{"formula": "CH₂C(O)CHNCH₂O* → CH₂NCHC(CH₂)O* + O* on Cu(111)", "xc": "harmonic transition-state theory on optB88-vdW//rev-vdW-DF2", "remark": "the same calculation in rev-vdW-DF2 missed its lab check on barriers", "log10 of the forward rate coefficient in s⁻¹ at 200 °C": 3.6, "log10 of the forward rate coefficient in s⁻¹ at 300 °C": 5.2, "log10 of the forward rate coefficient in s⁻¹ at 400 °C": 6.3, "log10 k_b (s⁻¹ per site, unit coverages) at 300 °C": 10.7}
{"formula": "the reaction Ru(CH2CHCHCH2)(CO)3* + O* → Ru(CH2CHCHCH2)(CO)2* + CO2* on Ru(0001)", "xc": "harmonic transition-state theory on RPBE//rev-vdW-DF2", "remark": "the saddle is only one stage's, and another may be higher; DFT didn't follow the whole path", "log₁₀(k_1/s⁻¹), forward step, per site with θ = 1 for each adsorbed reactant, T = 200 °C": -8.4, "log₁₀(k_1/s⁻¹), forward step, per site with θ = 1 for each adsorbed reactant, T = 300 °C": -4.5, "log₁₀(k_1/s⁻¹), forward step, per site with θ = 1 for each adsorbed reactant, T = 400 °C": -1.8, "log10 k_b (s⁻¹ per site, unit coverages) at 300 °C": 5.1}
{"formula": "reaction Ti(C6H6)* → Ti* + C6H6* on Si-terminated TiSi(210) (axes b < c < a)", "xc": "harmonic transition-state theory on optB88-vdW//rev-vdW-DF2", "remark": "the same calculation in rev-vdW-DF2 missed its lab check on barriers; no saddle was found on the path", "log10 of the forward rate coefficient in s⁻¹ at 200 °C": -3.0, "log10 of the forward rate coefficient in s⁻¹ at 300 °C": 0.2, "log10 of the forward rate coefficient in s⁻¹ at 400 °C": 2.5, "log10 k_b (s⁻¹ per site, unit coverages) at 300 °C": 13.0}
{"formula": "*SiF₃N(CH₃)₂ → *N(CH₃)₂ + *SiF₃ on the Si-terminated (112) facet of tetragonal-phase WSi₂", "xc": "harmonic transition-state theory on optB88-vdW//rev-vdW-DF2", "remark": "the same calculation in rev-vdW-DF2 missed its lab check on barriers", "log10 of the forward rate coefficient in s⁻¹ at 200 °C": 5.0, "log10 of the forward rate coefficient in s⁻¹ at 300 °C": 6.2, "log10 of the forward rate coefficient in s⁻¹ at 400 °C": 7.1, "log10 k_b (s⁻¹ per site, unit coverages) at 300 °C": -1.7, "log10 of the reactive sticking coefficient at 300 °C": -4.5}
{"formula": "reaction Ti(N(CH3)2)2(NH2)Cl* → Ti(N(CH3)2)2(HCl)(NH)* on N/Ti-terminated TiN(100)", "xc": "harmonic transition-state theory on rev-vdW-DF2", "remark": "this method missed its lab check on barriers", "log10 of the forward rate coefficient in s⁻¹ at 200 °C": -9.6, "log10 of the forward rate coefficient in s⁻¹ at 300 °C": -5.2, "log10 of the forward rate coefficient in s⁻¹ at 400 °C": -2.0, "common logarithm of the rate constant of the back reaction in s⁻¹ at 300 °C": 12.9}
{"formula": "elementary step SiF₃* + * → SiF₂* + F* on NbSi₂(101̄2) with Si termination", "xc": "harmonic transition-state theory on RPBE//rev-vdW-DF2", "log10 of the forward rate coefficient in s⁻¹ at 200 °C": 9.4, "log10 of the forward rate coefficient in s⁻¹ at 300 °C": 10.1, "log10 of the forward rate coefficient in s⁻¹ at 400 °C": 10.6, "log10 k_b (s⁻¹ per site, unit coverages) at 300 °C": 13.1}
{"formula": "breakdown of Al(C₂H₅)₃ already adsorbed on Al-terminated θ-CuAl₂(001) into co-products Al(C₂H₅)₂* and C₂H₅*", "xc": "harmonic transition-state theory on RPBE//rev-vdW-DF2", "remark": "the saddle has no imaginary mode on a rigid slab", "log10 of the forward rate coefficient in s⁻¹ at 200 °C": 8.6, "log10 of the forward rate coefficient in s⁻¹ at 300 °C": 9.1, "log10 of the forward rate coefficient in s⁻¹ at 400 °C": 9.5, "log10 k_b (s⁻¹ per site, unit coverages) at 300 °C": 6.6, "log10 of the reactive sticking coefficient at 300 °C": -9.2}
{"formula": "MoO₂Br* → MoOBr* + O* on Mo(110)", "xc": "harmonic transition-state theory on optB88-vdW//rev-vdW-DF2", "remark": "the same calculation in rev-vdW-DF2 missed its lab check on barriers; the saddle has no imaginary mode on a rigid slab; the saddle is mainly another motion than the bond's breaking", "log10 of the forward rate coefficient in s⁻¹ at 200 °C": 8.8, "log10 of the forward rate coefficient in s⁻¹ at 300 °C": 9.4, "log10 of the forward rate coefficient in s⁻¹ at 400 °C": 9.8, "log10 k_b (s⁻¹ per site, unit coverages) at 300 °C": 3.9}